Simulation summary

amorphous InGaZnO4, O atom (bonded to 1 In, 1 Ga and 2 Zn; 1.84 Å from the defect) at interstitial H (charge +1; as a hydroxyl; nearest metals Zn at 2.2 Å, Ga at 2.3 Å, In at 2.4 Å, In at 2.6 Å and Zn at 2.7 Å) | LAK on r2SCAN geometries (remark: such values missed their lab check; a learned potential made the glass) | quadrupole coupling C_Q of ¹⁷O: -2.30 MHz
amorphous In-Ga-Zn oxide (In:Ga:Zn = 5:1:3), O atom (bonded to 1 Ga and 2 Zn; 3.22 Å from the defect) at an O vacancy (charge +2; the missing O was bonded to 1 Ga and 2 Zn; nearest metals Zn at 2.4 Å, Zn at 2.5 Å, Ga at 2.7 Å, In at 2.9 Å and Ga at 3.4 Å) | HSE06 on r2SCAN geometries (remark: such values missed their lab check; a learned potential made the glass) | quadrupole coupling C_Q of ¹⁷O: 5.65 MHz
amorphous indium gallium zinc oxide with an atomic ratio of In:Ga:Zn = 3:1:2, O atom (bonded to 2 In, 1 Ga and 1 Zn; 3.83 Å from the defect) at an O vacancy holding one H (charge +1; as H on metal; the missing O was bonded to 1 In and 3 Zn; nearest metals Zn at 2.0 Å, In at 2.1 Å, Zn at 2.4 Å, Zn at 2.5 Å and Zn at 3.4 Å) | HSE06 on r2SCAN geometries (remark: such values missed their lab check; a learned potential made the glass) | quadrupole coupling C_Q of ¹⁷O: 3.20 MHz
amorphous indium gallium zinc oxide with an atomic ratio of In:Ga:Zn = 1:1:2, O atom (bonded to 4 In; 2.95 Å from the defect) at an O vacancy holding one H (charge -1; as H on metal; the missing O was bonded to 2 In and 2 Zn; nearest metals In at 1.7 Å, Zn at 1.9 Å, Zn at 2.0 Å, Zn at 2.6 Å and Zn at 3.3 Å) | r2SCAN (remark: such values missed their lab check; a learned potential made the glass; it may ionize in a larger cell; metals trap two of the electrons, and in HSE06 such forms are almost never as stable as charge +1; includes a lasting rearrangement of the glass; the sign means little, as η is near 1) | quadrupole coupling C_Q of ¹⁷O: -1.58 MHz | field-gradient asymmetry η: 0.93